r2SCAN gives Ta4V2C3As3 (space group C2/c) a nearest neighbours (V–C) of 2.12 Å, a nearest neighbours (Ta–C) of 2.19 Å and a nearest neighbours (V–As) of 2.57 Å.
r2SCAN predicts that tetragonal Ca2Au3Ga4Sn (space group P-4m2) has a nearest neighbours (Au–Ga) of 2.48 Å, a nearest neighbours (Ga–Sn) of 2.73 Å and a nearest neighbours (Ca–Au) of 3.28 Å.
r²SCAN+rVV10 gives monoclinic CuPtTe4 (space group P2/m) a nearest neighbours (Cu–Te) of 2.59 Å and a nearest neighbours (Pt–Te) of 2.67 Å.
r2SCAN gives monoclinic Y3RhGe3 (space group C2/m) a nearest neighbours (Rh–Ge) of 2.47 Å, a nearest neighbours (Ge–Ge) of 2.70 Å and a nearest neighbours (Y–Ge) of 2.90 Å.
r2SCAN gives monoclinic Ti4Ta2Au3C3 (space group C2/c) a nearest neighbours (Ti–C) of 2.12 Å, a nearest neighbours (Ta–C) of 2.13 Å and a nearest neighbours (Ti–Au) of 2.86 Å.
r²SCAN+rVV10 predicts that Cs2LiAlSb2 (space group Ibam) has a nearest neighbours (Al–Sb) of 2.74 Å, a nearest neighbours (Li–Sb) of 2.96 Å and a nearest neighbours (Cs–Sb) of 3.76 Å.
r²SCAN+U gives rhombohedral YbPu(BO3)2 (space group R-3) a nearest neighbours (B–O) of 1.38 Å, a nearest neighbours (Yb–O) of 2.28 Å and a nearest neighbours (Pu–O) of 2.35 Å.
r²SCAN+rVV10 predicts that triclinic HgSeCl (space group P-1) has a nearest neighbours (Se–Se) of 2.38 Å and a nearest neighbours (Hg–Cl) of 2.50 Å.
r2SCAN gives monoclinic YbPu(PO4)2 (space group C2) a nearest neighbours (P–O) of 1.53 Å, a nearest neighbours (Yb–O) of 2.34 Å and a nearest neighbours (Pu–O) of 2.39 Å.
r²SCAN+U predicts that orthorhombic iron(III) tellurite (space group Pnma) has a nearest neighbours (Te–O) of 1.91 Å and a nearest neighbours (Fe–O) of 1.99 Å.
r2SCAN predicts that tetragonal Sc5Ga2Ge (space group I4/mcm) has a nearest neighbours (Ga–Ga) of 2.65 Å, a nearest neighbours (Sc–Ga) of 2.81 Å and a nearest neighbours (Sc–Ge) of 2.98 Å.
r2SCAN gives tetragonal CrPd6Sb (space group P4/mmm) a nearest neighbours (Cr–Pd) of 2.77 Å, a nearest neighbours (Pd–Pd) of 2.77 Å and a nearest neighbours (Pd–Sb) of 2.81 Å.
r²SCAN+U gives monoclinic Ba3CuSb2O9 (space group C2/m) a nearest neighbours (Sb–O) of 1.94 Å, a nearest neighbours (Cu–O) of 1.98 Å and a nearest neighbours (Ba–O) of 2.82 Å.
r2SCAN predicts that hexagonal YPd2Ga3 (space group P6/mmm) has a nearest neighbours (Pd–Ga) of 2.62 Å and a nearest neighbours (Y–Pd) of 3.06 Å.
r2SCAN gives SrBi2Mo4O16 (space group C2/c) a nearest neighbours (Mo–O) of 1.71 Å, a nearest neighbours (Bi–O) of 2.27 Å and a nearest neighbours (Sr–O) of 2.60 Å.
r2SCAN predicts that monoclinic thallium triborate (space group C2/c) has a nearest neighbours (B–O) of 1.36 Å and a nearest neighbours (Tl–O) of 2.69 Å.
r2SCAN predicts that monoclinic Lu(IO3)3 (space group P21/c) has a nearest neighbours (I–O) of 1.80 Å and a nearest neighbours (Lu–O) of 2.21 Å.
r2SCAN gives cubic silver thioarsenate (space group P-43n) a nearest neighbours (As–S) of 2.19 Å and a nearest neighbours (Ag–S) of 2.62 Å.
r²SCAN+U gives monoclinic MoP2O7 (space group P21/c) a nearest neighbours (P–O) of 1.50 Å and a nearest neighbours (Mo–O) of 1.98 Å.
r²SCAN+rVV10 predicts that rhombohedral MgGeTe2 (space group R-3m) has a nearest neighbours (Mg–Te) of 2.97 Å and a nearest neighbours (Ge–Te) of 2.99 Å.
r2SCAN gives cubic Rb2CaIrO6 (space group Fm-3m) a nearest neighbours (Ir–O) of 1.87 Å, a nearest neighbours (Ca–O) of 2.33 Å and a nearest neighbours (Rb–O) of 2.98 Å.
r2SCAN predicts that La3MgGa2 (space group P4/mmm) has a nearest neighbours (La–Ga) of 3.21 Å and a nearest neighbours (La–Mg) of 3.47 Å.
r2SCAN predicts that Fe2MnAl (space group Immm) has a nearest neighbours (Fe–Mn) of 2.53 Å and a nearest neighbours (Mn–Al) of 2.56 Å.
r2SCAN predicts that monoclinic Y2Mo2C3 (space group C2/m) has a nearest neighbours (Mo–C) of 2.06 Å and a nearest neighbours (Y–C) of 2.45 Å.